(101)-oriented alpha-cristobalite SiO$_2$ with 4.9 Q3 Si-OH surface sites per nm², band of the Si-O stretch of OH bonded to Si (mixed with the motion of the slab's own bonds; bend of OH bonded to Si; the highest in wavenumber of 3 such; one mode per cell) at the reacting site after the step O-H* + Si(nPr)(OMe)3 → O-Si(nPr)(OMe)2* + MeOH, 1.6 nm² surface cell | DFT-PBEsol (remark: such values missed their lab check in r2SCAN+rVV10; the product may have lower forms) | harmonic frequency ω: 1005 cm-1
clean Ru(0001) surface, band of the antisymmetric B-Cl stretch of Cl bonded to B and Ru (mixed with the Ru-B stretch of B bonded to two Cl and three Ru; one mode per cell) at the reacting site after the step BCl3 → BCl2* + Cl*, 1.0 nm² surface cell | rev-vdW-DF2 (remark: such values missed their lab check in r2SCAN+rVV10; the product may have lower forms) | harmonic frequency ω: 592 cm-1
gaseous CF2Cl⁺, singlet, cation of: chlorodifluoromethyl radical | ωB97X-D3(BJ) | harmonic wave number ν̃ of vibration 1 of 6 in order of increasing energy: 427 cm-1 | harmonic wave number ν̃ of vibration 2 of 6 in order of increasing energy: 526 cm-1 | harmonic wave number ν̃ of vibration 3 of 6 in order of increasing energy: 700 cm-1 | harmonic wave number ν̃ of vibration 4 of 6 in order of increasing energy: 842 cm-1 | harmonic wave number ν̃ of vibration 5 of 6 in order of increasing energy: 1454 cm-1 | harmonic wave number ν̃ of vibration 6 of 6 in order of increasing energy: 1562 cm-1
β-Si$_3$N$_4$(0001) surface terminated with 6.0 OH and 6.0 NH per nm², band of the Si-O stretch of OH bonded to Si (mixed with the antisymmetric Si-N stretch of NH bonded to two Si; motion of the slab's own bonds; 15 modes per cell), 1.5 nm² surface cell | DFT-PBEsol (remark: such values missed their lab check in r2SCAN+rVV10) | intensity-weighted average harmonic wavenumber: 922 cm-1
cubic gallium arsenide, silicon incorporated on the arsenic sublattice complexed with sulfur incorporated on the arsenic sublattice (Si$_{\mathrm{As}}$–S$_{\mathrm{As}}$), charge 0, Cs symmetry, local vibrational mode: the highest of 3 | HSE06 at r²SCAN's lattice | harmonic frequency calculated in the 64-atom host supercell with one k-point: 395 cm-1
hydroxyl-terminated α-Al$_2$O$_3$(0001) (15.3 μ-OH/nm²), band of the antisymmetric deformation of CH3 bonded to Si (6 modes per cell) at the reacting site after the step O-H* + SiMe3Cl → O-SiMe3* + HCl, 1.4 nm² surface cell | HSE06-D3(BJ) (remark: such values missed their lab check in r2SCAN+rVV10; the product may have lower forms) | intensity-weighted average harmonic wavenumber: 1475 cm-1
hydroxylated MgO(111), with 13.1 bridging OH per nm², band of the symmetric Mo-O stretch of O bonded to Mo (one mode per cell) at the reacting site after the step O-H* + MoO2Cl2 → O-MoO2Cl* + HCl, 0.9 nm² surface cell | rev-vdW-DF2 (remark: such values missed their lab check in r2SCAN+rVV10; the product may have lower forms) | harmonic frequency ω: 943 cm-1
diamond cubic Si [Fd-3m], N on Si's site next to interstitial N, charge 0, C2 symmetry, local vibrational mode: the 4th highest of 4, shared by the defect's N and N | DFT-r2SCAN | harmonic frequency ω: 723 cm-1 | harmonic vibrational wavenumber after double ¹⁴N → ¹⁵N substitution of the defect's two N atoms: 704 cm-1 | wavenumber ν̃ in the harmonic approximation (Si-30 replacing one Si-28 atom 1.77 Å away from the defect's N): 720 cm-1